HSE06 predicts that N on O's site next to a vacancy of O in α-Al2O3 (space group R-3c) (charge +2, spin 1/2, about C1 symmetry, nucleus: Al with 4 O at 1.80 to 1.92 Å and 1 N at 1.92 Å, 1.92 Å from the atom with the most spin) (remark: the isotropic part lacks core polarization) has an a_iso(²⁷Al) of -19.9 MHz and a b(²⁷Al) = (A_∥ − A_iso)/2 of 1.29 MHz.